## triclinic NbV3O10 [P1]
LAK results
remark: doubtful: it includes the strain energy of another functional's geometry
ΔE_mix vs. C2/c Nb2O5 and C2/c V2O5: 5.080 meV/atom